Computed values

Compound; Symmetry; Functional; PBEsol gap of the bands other than f, at the valence in the Hubbard-I limit [eV]
Ce4Si3; I-43d, no. 220; DFT-PBEsol; 0.0